Formula & Space group & Case & Theory & Remark & Surface energy [J/m²] \\
\hline
tungsten arsenide (W$_5$As$_4$) & I4/m, no. 87 & (110) surface, 13.6 Å thick film & rev-vdW-DF2 & doubtful: it includes the strain energy of another functional's geometry & 1.20 \\
CsYCdBr6 & P312 & (11-20) surface, 14.3 Å film & DFT-PBEsol & - & 0.15 \\
Mg-In-Sn-Bi compound MgInSnBi & P4mm, no. 99 & (110) surface, 9.7 Å thick film & PET-MAD-S 1.6 (machine-learned potential) & - & 0.37 \\
Sc5In4Ga & P4/mmm & (101) surface, 9.4 Å film & HSEsol & doubtful: it includes the strain energy of another functional's geometry & 1.46 \\